Simulation summary

Crystal, System, Method, Remark, Energy barrier from the adsorbed reactants to the transition state [eV], Saddle-point energy relative to the separated-reactant asymptote [eV], Reverse activation barrier [eV], Overall activation energy (maximum energy increase from any state to any subsequent state) [eV]
fluorine-terminated (0001) surface of α-quartz SiO₂ (9.7 F atoms per nm²), "etch step (*O)2SiF2 + H(g) → (*O)SiHF2 + *O• (H• breaking the Si-O back bond, from the Si side), 1.44 nm² slab model", rev-vdW-DF2//r²SCAN+rVV10, r2SCAN+rVV10 missed its lab check on barriers; a lower path may exist; semilocal DFT tends to lower or remove radicals' barriers, 1.92, 1.85, 0.19, 1.92